DFT results

DD-PBE0 on HSE06 geometries gives the F_O defect in monoclinic zirconia in No. 14 (charge 0, spin 1/2, on the O site with 3 Zr at a mean 2.09 Å, about C1 symmetry, nucleus: Zr with 7 O at 2.06 to 2.29 Å, 5.73 Å from the atom with the most spin) (remark: hardly checked against measurements for such a metal; much of the isotropic part may be the PAW potential's error; the isotropic part is numerically unsure by about 3 MHz; the orbital term is left out, and may be large; the isotropic part lacks core polarization) an isotropic ⁹¹Zr hyperfine coupling a of -6.84 MHz.